Calculated properties

r2SCAN+rVV10 predicts that Cd2SbAs (Pca21) has a magnetization M of 0.0 μ_B/atom.

r2SCAN+rVV10 predicts that ordered GeSe0.5S0.5 (Pmn2_1, no. 31) has a magnetization M of 0.0 μ_B/atom.